quicklime (CaO) [#87], (100) surface plane
functional: r2SCAN
surface energy σ: 0.4 J m⁻²
expt.: CaO (Fm-3m): mean surface energy 1.31 J/m² (296 K, total surface energy, heat of solution)

GaAl3Te5 [R32], (13-41) surface
functional: r2SCAN+rVV10
remark: perhaps lowered by a distortion
surface energy σ: 0.4 J m⁻²

Ga16AuNi7S32 (001) [#12]
functional: r2SCAN+rVV10
surface energy σ: 0.1 J m⁻²

Ga5IrReSi (20-1) [#12]
functional: r2SCAN
surface energy σ: 1.0 J m⁻²

Au7Cu11Si2 (100) [#12]
functional: r2SCAN
surface energy σ: 1.1 J m⁻²

Cs2Cu2ThS4 [Pnnm], (110) surface
functional: r2SCAN
surface energy σ: 0.2 J m⁻²

Co4Ge [R-3m], (01-18) surface
functional: r2SCAN
surface energy σ: 1.9 J m⁻²

double perovskite tricalcium tungstate (100)
functional: r2SCAN
surface energy σ: 1.1 J m⁻²

ZnCu4Y4Ca (211) [#83]
functional: r2SCAN
surface energy σ: 1.1 J m⁻²

GaB4As5 (120) [#82]
functional: r2SCAN+rVV10
surface energy σ: 1.4 J m⁻²

Ag10Si4O13 [P-1], (010) surface
functional: r2SCAN
surface energy σ: 0.7 J m⁻²

Cu2SiO3 [P63/mmc], (0001) surface
functional: r2SCAN
remark: may be polar
surface energy σ: 1.4 J m⁻²

Ir2Rh5Ta4Hf2Sb7 (010) [#1]
functional: r2SCAN
remark: may be polar
surface energy σ: 1.7 J m⁻²

Mo3KSe3 (11-20) [#176]
functional: r2SCAN+rVV10
surface energy σ: 0.4 J m⁻²

orthorhombic YFeO3 [Pnma], (100) surface
functional: r2SCAN+U
surface energy σ: 1.4 J m⁻²

Sc2Mg3Si3 [P63/mcm], (10-12) surface
functional: r2SCAN
surface energy σ: 1.0 J m⁻²